DFT-HSE06 predicts that an interstitial hydrogen atom complexed with a silicon monovacancy in α-quartz SiO2 (net magnetization 1 μB (q = -2), 0 μB (q = -3), metastable geometry for q = -3) (remark: one charge is never the lowest (negative U); an unsure charge correction; other motions may carry the capture; the carrier changes its orbital on the way; one vibration describes it poorly; such barriers missed their lab check, and real ones can be far lower) has a Marcus barrier for valence-band hole capture by the -3 charge state of 1.56 eV. DFT-HSE06 predicts that arsenic replacing gallium in β-Ga2O3 (Ga site in a shell of 4 O, mean radius 1.84 Å, charge states +2 and +1 with net moments of 0 μB and 1 μB respectively) (remark: one charge is never the lowest (negative U); the host also self-traps holes; from an extrapolated curve; such barriers missed their lab check, and real ones can be far lower) has a Marcus barrier for valence-band hole capture by the +1 charge state of 0.37 eV. DFT-r2SCAN gives interstitial O in monoclinic ZrO2 in P21/c (net spin 1 μB at charge -1 and 0 μB at charge -2) (remark: one charge is never the lowest (negative U); from an extrapolated curve; such barriers missed their lab check, and real ones can be far lower) a Marcus-theory energy barrier to electron capture, initial charge -1 of 0.29 eV. DD-r2SCAN predicts that interstitial Ta in wurtzite GaN in P63mc (net spin 0 μB at charge +5 and 1 μB at charge +4) (remark: the same atoms are lower as another defect; an unsure charge correction; such barriers missed their lab check, and real ones can be far lower) has a Marcus-theory energy barrier to electron capture, initial charge +5 of 1.39 eV, a height of the crossing point above the initial-state minimum in the configuration coordinate diagram, hole capture at q = +4 of 0.00 eV and a Marcus barrier for valence-band hole capture by the +4 charge state of 0.00 eV.